[r2SCAN] K2LaAcO4 (P2/m): 3p-projected electron count per K site in the occupied bands = 5.9, centroid of the occupied K 3p PDOS (E_VBM = 0) = -12.69 eV, 5d-projected electron count per La site in the occupied bands = 1.2, centroid of the occupied La 5d PDOS (E_VBM = 0) = -1.51 eV, 4f-projected electron count per La site in the occupied bands = 0.2, centroid of the occupied La 4f PDOS (E_VBM = 0) = -0.75 eV
[r²SCAN+rVV10] K3HTe (Pm-3m): E_f = -0.9 eV per atom
[r2SCAN] Pd6PtAu (#12): Pt atomic magnetic moment μ(Pt) = 0.55 μ_B, Au atomic magnetic moment μ(Au) = 0.06 μ_B
[r2SCAN] Sc2NiIr (Fm-3m): 3d-projected electron count per Sc site in the occupied bands = 1.9, occupied Sc 3d band centre relative to EF = -2.67 eV, 3d-projected electron count per Ni site in the occupied bands = 8.9, occupied Ni 3d band centre relative to EF = -1.93 eV, 5d-projected electron count per Ir site in the occupied bands = 8.1, occupied Ir 5d band centre relative to EF = -3.16 eV